Simulation summary

(102̄) monoclinic C₉H₄MnN₂O₄ surface (P2₁/c), OH termination above H by r2SCAN+rVV10 => magnetic moment within the atomic spheres of the uppermost Mn atoms 4.07 Bohr magnetons
fluorite CaF₂, defect pair of Y at the Ca position and Y at the Ca position (Y(Ca)–Y(Ca)) by PBE0 (remark: the host may rearrange around Y_Ca–Y_Ca(0); the host may rearrange around Y_Ca–Y_Ca(-1)) => E(0/−) - E_VBM 9.12 eV
Nb5GaSn2 (I4/mcm), dilute Zr solute by r2SCAN (remark: it replaces Nb) => enthalpy of solution at saturation 0.26 eV, solute-induced volume change 4.6 Å³ per solute atom
beta-pyrochlore RbOs₂O₆ by r2SCAN => Fermi-level DOS including spin-orbit effects 0.33 per eV per atom, cohesive energy Ec including the spin-orbit interaction 5.06 eV/atom
zinc blende GaAs (F4̄3m), defect pair of Se at the As position and Zn at the Ga position (Se(As)–Zn(Ga)) by HSE06 (remark: shallow levels aren't counted) => most favorable charge state for all EF from VBM to CBM 0 e
tetragonal BaLa₂ZnO₅ (I4/mcm), Li at the Zn position (Li(Zn)), optimal growth conditions for forming the defect by r2SCAN with HSE06 band edges => formation energy (EF = Eg/2) -0.86 eV
(100) cubic SnSiF₆ surface (Fm3̄m), F termination above SnSiF₄ by r2SCAN => Δz of surface F (positive away from the slab center) -0.30 angstrom
tetragonal BaMoO₄, C at the O position (C(O)), optimal growth conditions for forming the defect by r2SCAN with HSE06 band edges (remark: further charges may be stable) => ΔEf(q = +3) with the Fermi energy at the VBM -4.33 eV, ΔEf(q = +2) with the Fermi energy at the VBM -1.86 eV, ΔEf(q = +1) with the Fermi energy at the VBM 1.09 eV, ΔEf(q = 0) with the Fermi energy at the VBM 4.54 eV, ΔEf(q = -1) with the Fermi energy at the VBM 8.47 eV, ΔEf(q = -2) with the Fermi energy at the VBM 12.81 eV
chalcopyrite ZnGeAs₂, As monovacancy (V(As)), optimal growth conditions for forming the defect by r2SCAN with HSE06 band edges (remark: further charges may be stable) => formation energy (EF = Eg/2) 1.74 eV
(101) tetragonal ZrGeO₄ surface (I4₁/a), O termination above Ge, O and O by r2SCAN => surface energy γ 1.73 J m⁻²
tetragonal Ba₃InSe₄Br (I4/mcm), Se monovacancy (V(Se)), optimal growth conditions for forming the defect by r2SCAN+rVV10 with HSE06 band edges => ΔEf(q = +2) with the Fermi energy at the VBM -1.20 eV, ΔEf(q = +1) with the Fermi energy at the VBM 0.12 eV, ΔEf(q = 0) with the Fermi energy at the VBM 1.24 eV
(100) cubic Tb₄Bi₃ surface (I4̄3d), a half-occupied layer of Bi termination above 2 Tb by r2SCAN+rVV10 => workfunction 3.46 eV